Calculations on Ge substituting for Si (next to 1 Nb, 5 Si, 1 Ta and 3 Ti) in TaNbTiSi6 (P2) (1 in 24) with MACE-MPA-0 (machine-learned potential) yield a substitution energy of 0.47 eV.

Calculations on an In substitutional on Si (In_Si) in O4SiZn2 (I-42d) (1 out of 4) with r2SCAN (remark: doubtful: it includes the strain energy of another functional's geometry) yield a substitution energy of 7.13 eV.

Calculations on a Bi substitutional on Ta (Bi_Ta) in SSe3TaW (P3m1) (1 out of 4) with r2SCAN+D3(BJ)-ATM (remark: doubtful: it includes the strain energy of another functional's geometry) yield a substitution energy of 4.63 eV.

Calculations on Ga substituting for Ge (6-fold site) in ZrGe3Si2N8 (Imm2) (1 in 6) with LDA (remark: doubtful: it includes the strain energy of another functional's geometry) yield a substitution energy of 1.11 eV.

With MACE-MPA-0 (machine-learned potential), we obtain for an In substitutional on Cu (In_Cu) in CuO2Sn (P4mm) (1 out of 8) (remark: doubtful: it includes the strain energy of another functional's geometry) a substitution energy of -1.62 eV.

Calculations on a Hf substitutional on Ti (Hf_Ti) (site 1 of 2) in Si8TaTi3 (Cm) (1 out of 6) with r2SCAN (remark: doubtful: it includes the strain energy of another functional's geometry) yield a substitution energy of 0.11 eV.

Calculations on a Br substitutional on Se (Br_Se) (next to 2 Mo and 1 W) in MoS3SeW (Pm) (1 out of 4) with PBE+D3(BJ) yield a substitution energy of 1.06 eV.

Calculations on an I substitutional on Se (I_Se) in pyrite-type PdSe2 (1 out of 16) with PET-OMat-S (machine-learned potential) yield a substitution energy of 0.81 eV.

Calculations on a Ti substitutional on Ta (Ti_Ta) in cubic KO3Ta (1 out of 8) with PBE (remark: doubtful: it includes the strain energy of another functional's geometry) yield a substitution energy of 1.93 eV.

Calculations on a Br substitutional on Cl (Br_Cl) in Cl3La (P-3) (1 out of 18) with PBE yield a substitution energy of 0.48 eV.

Calculations on a Nb substitutional on Hf (Nb_Hf) in tetragonal HfO2 (1 out of 8) with PET-OMat-S (machine-learned potential) yield a substitution energy of 3.93 eV.

Calculations on a Sn substitutional on As (Sn_As) in AlAs2GaIn4P4 (P2) (1 out of 4) with PBEsol yield a substitution energy of 1.28 eV.

With SevenNet-l3i5 (machine-learned potential), we obtain for a C substitutional on N (C_N) (site 3 of 3) in InN6Sc5 (P-3m1) (1 out of 18) a substitution energy of 3.01 eV.

Calculations on a P substitutional on O (P_O) (next to 1 Co, 1 Pt and 2 Zn) in CoO4Pt2Zn (P2/m) (1 out of 16) with WC (remark: doubtful: it includes the strain energy of another functional's geometry) yield a substitution energy of 3.64 eV.

Calculations on a Cl substitutional on Se (Cl_Se) in Ge4SSeTe2 (Pm) (1 out of 4) with optB88-vdW (remark: doubtful: it includes the strain energy of another functional's geometry) yield a substitution energy of 0.06 eV.

With PBEsol, we obtain for Ga substituting for Al in NbAl12 (Im-3) (1 in 24) a substitution energy of -0.03 eV.